Crystal; Space group; Case; Method; Remark; Electron affinity χ [eV]; lab value
zircon-type scandium arsenate; #141; (110) facet, 9.5 Å thick film; SCAN; -; 4.28; -
tetragonal MgSO4 (magnesium sulfate); #82; (100) facet, 13.1 Å thick film; PBEsol; -; 3.29; -
tetragonal Pb3S4SeSn2; #107; (100) facet, 4.2 Å thick film; HSE06; -; 3.03; -
MoSSe; -; Sb substituting for Se in a sheet, 1 in 12; r2SCAN; doubtful; 5.39; -
rhombohedral AlCrF6; #148; (11-20) facet, 5.0 Å thick film; r²SCAN+rVV10; -; 6.39; -
orthorhombic CsI5Tl4; #71; (010) facet, 10.6 Å thick film; PBEsol; -; 2.65; -
Sb2Te5; -; neutral Vac_Te defect (3-fold site) in a sheet, 35 atoms per supercell; r2SCAN; doubtful; 4.28; -
tetragonal Br2CsF2Rb; #107; (100) facet, 6.2 Å thick film; HSE06; -; 2.92; -
ScSe2; -; neutral Se vacancy (4-fold site) in a sheet, 36-atom cell; r²SCAN+D3(BJ); -; 4.37; -
orthorhombic O3VY; #62; (100) facet, 5.6 Å thick film; HSE06; -; 2.35; -
rhombohedral Cd3Hg2STe4; #160; (11-20) facet, 4.5 Å thick film; LDA; -; 3.73; -
orthorhombic In2O8SnTe; #65; (010) facet, 3.5 Å thick film; HSE12s+SOC; -; 5.04; -
tetragonal CdSe (cadmium selenide); #136; (101) facet, 11.2 Å thick film; MGGAC; -; 4.05; CdSe (P63mc): electron affinity 4.95 eV (approximate value)
ClRhTe; -; neutral Vac_Rh defect in a sheet, 36 atoms per supercell; HSE06; doubtful; 4.99; -
GaAlSb2; I-42d; (110) surface, 17.4 Å film; PBEsol; -; 4.13; -
tetragonal Ca3N6W2; #139; (101) facet, 3.8 Å thick film; PBEsol; -; 2.51; -